## CaMnBi2 in #129, +1.5% [110]/[001] shear strain
PBE results
remark: not the ground state
mean NN distance: 3.056 Å
min. Mn–1NN distance: 2.815 Å
first-shell Mn bond distance (max.): 2.815 Å

## Ag2PbSnSe4 in #82, +3.38% [110]/[001] shear strain
PBE results
mean NN distance: 2.661 Å
min. Se–1NN distance: 2.583 Å
first-shell Se bond distance (max.): 3.012 Å

## ScInGa2O6 in #146, ε_biax = +1.5% in the (0001) plane, all other strains zero
r2SCAN results
mean NN distance: 1.991 Å
min. In–1NN distance: 2.139 Å
first-shell In bond distance (max.): 2.263 Å

## Cs2CuAsCl6 in #225, at the lattice parameters of Cs2CuAsBr6
PBE results
mean NN distance: 2.877 Å
mean Cl-site bond distance (CN = 2): 2.706 Å

## SnSiSe4 in #5, ε_biax = +1% in the (001) plane, all other strains zero
PBEsol results
mean NN distance: 2.357 Å
min. Si–1NN distance: 2.271 Å
first-shell Si bond distance (max.): 2.303 Å

## lanthana (La2O3) in #206, at the lattice parameters of Y2O3
PBE results
mean NN distance: 2.249 Å
mean La-site bond distance (CN = 6): 2.298 Å

## TiMoSe3Te, free-standing 2D crystal
PBEsol results
mean NN distance: 2.555 Å
vertical height h between the lowest and highest atoms: 3.525 Å
lattice constant a: 3.375 Å
cell parameter along the b axis: 5.909 Å
mean Ti-site bond distance (CN = 6): 2.578 Å

## GaGe in #216, at the lattice parameters of SnGe
PBE results
mean NN distance: 2.687 Å
mean Ga-site bond distance (CN = 4): 2.687 Å

## GeBiSbTe4 in #160, uniaxial ε_[1-100] = +2.4%, ε_⊥ = 0
rev-vdW-DF2 results
mean NN distance: 3.031 Å
min. Bi–1NN distance: 3.098 Å
first-shell Bi bond distance (max.): 3.249 Å

## MnSnCl6 in #146, ε_biax = +3% in the (0001) plane, all other strains zero
rev-vdW-DF2 results
mean NN distance: 2.493 Å
min. Cl–1NN distance: 2.486 Å
first-shell Cl bond distance (max.): 2.549 Å

## Zn5HgTe6 in #156, at the lattice parameters of Cd5HgTe6
PBE results
mean NN distance: 2.846 Å
mean Zn-site bond distance (CN = 4): 2.853 Å

## WCrGe2Si2 in #38, ε_biax = +3% in the (001) plane, all other strains zero
PBE results
mean NN distance: 2.606 Å
min. W–1NN distance: 2.666 Å
first-shell W bond distance (max.): 2.732 Å

## Be3CdS2Te2 in #160, at the lattice parameters of Be3ZnS2Te2
PBE results
mean NN distance: 2.272 Å
mean Cd-site bond distance (CN = 4): 2.465 Å

## tantalum disulfide (TaS2), free-standing 2D crystal, +1.5% in-plane biaxial strain
PBEsol results
mean NN distance: 2.472 Å
vertical height h between the lowest and highest atoms: 3.085 Å
min. S–1NN distance: 2.472 Å
first-shell S bond distance (max.): 2.472 Å

## β-Sn3N4 in P63/m, +2% uniaxial strain along [0001], other dimensions held
PBEsol results
mean NN distance: 2.041 Å
min. Sn–1NN distance: 2.031 Å
first-shell Sn bond distance (max.): 2.068 Å

## HfZr3O8 in #25, uniaxial ε_[010] = +2%, ε_⊥ = 0
PBEsol results
mean NN distance: 2.076 Å
min. Hf–1NN distance: 2.062 Å
first-shell Hf bond distance (max.): 2.078 Å

## PtIr2Al6 in Pmmm, +1% biaxial strain in the (001) plane, other dimensions held
PBEsol results
mean NN distance: 2.562 Å
min. Pt–1NN distance: 2.578 Å
first-shell Pt bond distance (max.): 2.833 Å

## RuO4 in C2/c, at 6 GPa
r2SCAN+D3(BJ) results
remark: doubtful
mean NN distance: 1.685 Å
min. O–1NN distance: 1.684 Å
first-shell O bond distance (max.): 1.685 Å

## Li2HfWO6 in R3, +1.5% shear strain between [0001] and [1-100]
PBE results
mean NN distance: 1.962 Å
min. O–1NN distance: 1.880 Å
first-shell O bond distance (max.): 2.402 Å

## Hf3S5Te, sheet, +3% biaxial strain in its plane
PBE results
mean NN distance: 2.616 Å
vertical height h between the lowest and highest atoms: 3.223 Å
min. S–1NN distance: 2.575 Å
first-shell S bond distance (max.): 2.583 Å

## tetragonal SRO in #140, ε_biax = +1.6% in the (001) plane, all other strains zero
PBEsol results
mean NN distance: 2.103 Å
min. Sr–1NN distance: 2.558 Å
first-shell Sr bond distance (max.): 3.047 Å

## V4CN3 in #221, at the lattice parameters of Ti4CN3
PBE results
mean NN distance: 2.134 Å
mean V-site bond distance (CN = 6): 2.134 Å

## Ti3Rh5 in #55, +3.38% [100]/[001] shear strain
r2SCAN results
mean NN distance: 2.547 Å
min. Rh–1NN distance: 2.518 Å
first-shell Rh bond distance (max.): 2.991 Å

## HfTi3Si4 in #47, ε_biax = +4.5% in the (001) plane, all other strains zero
r2SCAN results
mean NN distance: 2.702 Å
min. Hf–1NN distance: 2.763 Å
first-shell Hf bond distance (max.): 2.966 Å